CuAu-ordered InGaSb$_{2}$, neutral In-on-Ga antisite, calculated in a cell of 32 atoms by PBE -> calculated HOMO-LUMO energy gap ΔE$_{HL}$ 0.000 eV
KNa$_{4}$Cl$_{5}$ (Immm, No. 71), neutral Cl vacancy (site 3 of 3), calculated in a cell of 30 atoms by PBEsol -> net spin magnetic moment per cell 1.002 μB, largest local spin magnetic moment μ$_{spin}$ 0.014 μB
2H-MoTe$_{2}$ by r²SCAN+rVV10 -> electron effective mass m* 0.51 mₑ
(110) NaPb surface (P4/mmm, No. 123), 11.9 Å thick film by PBE (remark: doubtful: it includes the strain energy of another functional's geometry) -> specific surface energy 0.3 J/m²
Ni$_{2}$AgTe$_{4}$ (Fd$\bar{3}$m, No. 227) by PBE (remark: doubtful: it includes the strain energy of another functional's geometry) -> E$_{form}$ -0.2 eV/atom
(110) tetragonal SiS$_{2}$ surface, 13.6 Å thick film by r2SCAN -> electron affinity (EA) 4.2 eV
inverse Heusler Mn$_{2}$CoSi, neutral Co vacancy, 32 atoms per supercell, pure elements as reference by LAK (remark: doubtful: it includes the strain energy of another functional's geometry) -> E$_{form}$ 1.7 eV
Li (Im-3m), (110) surface, 9.7 Å film by PBE -> DOS within ~0.2 eV of E$_{F}$ 0.515 states/eV per atom
VSnSe$_{4}$, ultrathin sheet by PBEsol (remark: doubtful: the average over energy may be far from the value at the Fermi level itself, and can even change the other way) -> DOS within ~0.4 eV of E$_{F}$ 0.491 states/eV per atom
PbSb$_{2}$Te$_{4}$ (R$\bar{3}$m, No. 166), ultrathin sheet, 1-layer by HSE06 -> electron affinity (EA) 4.2 eV
(0001) β-Si$_{3}$N$_{4}$ surface, 5.8 Å thick film by LDA -> electron affinity (EA) 4.1 eV [experimental value: Si3N4 (amorphous): electron affinity 2.1 eV]
VMoN$_{2}$ (P$\bar{6}$m2, No. 187), neutral N interstitial, 32 atoms per supercell, pure elements as reference by LAK (remark: doubtful: it includes the strain energy of another functional's geometry) -> E$_{form}$ 4.0 eV
BN (F-43m), (110) surface, 3.8 Å film by PBE -> mean NN distance 1.486 Å, extent of the slab's atomic coordinates along the surface normal 2.618 Å, shortest interatomic distance d$_{min}$ 1.455 Å
InGa$_{4}$As$_{5}$ (Cm, No. 8), Sb substitutional on As (site 2 of 5), substituted fraction x = 1/15 by PET-MAD-S 1.6 (machine-learned potential) -> substitution energy E$_{sub}$ 0.8 eV
(10$\bar{1}$1) CoAl surface (R$\bar{3}$m, No. 166), 7.0 Å thick film by PBE -> specific surface energy 1.3 J/m²
PbZnPF (P4/nmm), (100) surface, 5.9 Å film by PBEsol -> specific surface energy 0.6 J/m²